First-principles data

As₂BaPd₂ (space group P4/mmm) | r2SCAN | electrical resistivity of a square nanowire 8 nm wide at 300 K (r2SCAN) 36.7 μΩ-cm
NOs₄Re₃ (space group P6̄m2) | r2SCAN | electrical resistivity of a square nanowire 8 nm wide at 300 K (r2SCAN) 23.1 μΩ-cm
BaPt2Al2 (space group I4/mmm) | r2SCAN | electrical resistivity of a square nanowire 8 nm wide at 300 K (r2SCAN) 21.1 μΩ-cm
Nb3Re (space group P4/mmm) | r2SCAN | electrical resistivity of a square nanowire 8 nm wide at 300 K (r2SCAN) 15.5 μΩ-cm
CdInMg₂ (space group P4/mmm) | r2SCAN | electrical resistivity of a square nanowire 8 nm wide at 300 K (r2SCAN) 14.6 μΩ-cm
gamma-CuTi (space group P4/nmm) | r2SCAN | electrical resistivity of a square nanowire 8 nm wide at 300 K (r2SCAN) 27.5 μΩ-cm
AlIr₂Ta (space group I4/mmm) | r2SCAN | electrical resistivity of a square nanowire 8 nm wide at 300 K (r2SCAN) 21.4 μΩ-cm
LaIn3 (space group Pm-3m) | r2SCAN | electrical resistivity of a square nanowire 8 nm wide at 300 K (r2SCAN) 33.0 μΩ-cm
Be₈P₆Sc₃Si₂ (space group P3̄m1) | r2SCAN | electrical resistivity of a square nanowire 8 nm wide at 300 K (r2SCAN) 70.8 μΩ-cm
AsCuSiTi (space group P4/nmm) | r2SCAN | electrical resistivity of a square nanowire 8 nm wide at 300 K (r2SCAN) 47.8 μΩ-cm
HfNi2Si2 (space group I4/mmm) | r2SCAN | electrical resistivity of a square nanowire 8 nm wide at 300 K (r2SCAN) 16.3 μΩ-cm
Ag₂AsBaSn (space group I4mm) | r2SCAN | electrical resistivity of a square nanowire 8 nm wide at 300 K (r2SCAN) 51.5 μΩ-cm
PdPtZn2 (space group P4/mmm) | r2SCAN | electrical resistivity of a square nanowire 8 nm wide at 300 K (r2SCAN) 12.7 μΩ-cm
CuLaSi (space group P6̄m2) | r2SCAN | electrical resistivity of a square nanowire 8 nm wide at 300 K (r2SCAN) 78.2 μΩ-cm
CaIr2Si2 (space group I4/mmm) | r2SCAN | electrical resistivity of a square nanowire 8 nm wide at 300 K (r2SCAN) 24.8 μΩ-cm
InPt₃ (space group I4/mmm) | r2SCAN | electrical resistivity of a square nanowire 8 nm wide at 300 K (r2SCAN) 22.9 μΩ-cm
BaGeNi₂ (space group P6₃/mmc) | r2SCAN | electrical resistivity of a square nanowire 8 nm wide at 300 K (r2SCAN) 19.8 μΩ-cm
Ge₂H₆IrMg₆ (space group I4/mmm) | r2SCAN | electrical resistivity of a square nanowire 8 nm wide at 300 K (r2SCAN) 58.7 μΩ-cm
B2 FeSi | r2SCAN | electrical resistivity of a square nanowire 8 nm wide at 300 K (r2SCAN) 85.8 μΩ-cm | phonon-limited resistivity–density product at 300 K 85.0 μΩ cm g/cm³
CuSiSr (space group P6₃/mmc) | r2SCAN | electrical resistivity of a square nanowire 8 nm wide at 300 K (r2SCAN) 23.6 μΩ-cm
PdPtSn₂ (space group P3̄m1) | r2SCAN | electrical resistivity of a square nanowire 8 nm wide at 300 K (r2SCAN) 16.2 μΩ-cm
B₄HoSc (space group Pmmm) | r2SCAN | electrical resistivity of a square nanowire 8 nm wide at 300 K (r2SCAN) 24.1 μΩ-cm
Ti2Ga3 (space group P4/m) | r2SCAN | electrical resistivity of a square nanowire 8 nm wide at 300 K (r2SCAN) 38.2 μΩ-cm
PtSc2N2 (space group I4/mmm) | r2SCAN | electrical resistivity of a square nanowire 8 nm wide at 300 K (r2SCAN) 19.1 μΩ-cm